DFT-r2SCAN run on amorphous InGaZnO4, O atom (bonded to 3 Ga; 2.55 Å from the defect) at an O vacancy holding one H (charge -1; as H on metal; the missing O was bonded to 1 In, 1 Ga and 1 Zn; nearest metals In at 1.6 Å, Ga at 1.7 Å, Zn at 2.5 Å, Zn at 2.7 Å and Ga at 3.7 Å) (remark: such values missed their lab check; a learned potential made the glass; metals trap two of the electrons, and in HSE06 such forms are almost never as stable as charge +1) finished: quadrupole coupling C_Q of ¹⁷O = 5.68 MHz, field-gradient asymmetry η = 0.49